Simulation summary

## Pt8SiGe3 (space group No. 123)
DFT-PBE results
enthalpy of formation: -0.47 eV atom⁻¹

## rock salt zirconium(III) nitride (001), 9.1 Å film
PW91 results
work function φ: 1.84 eV
measured: ZrN (Fm-3m): work function = 3.9 eV

## Pb6SeTe5 (space group No. 164), Sb replacing Pb (SbPb) (site 3 of 3), 1 in 18
DFT (LDA) results
calculated widest gap in the density of states around E_F: 0.390 eV
calculated highest occupied to lowest unoccupied eigenvalue gap: 0.000 eV

## ZrTa4C5 (010) (space group No. 71), 9.0 Å film
DFT-PBE results
mean nearest-neighbour (NN) spacing: 2.166 angstrom
extent of the slab's atomic coordinates along the surface normal: 6.888 angstrom
minimum interatomic distance: 2.052 angstrom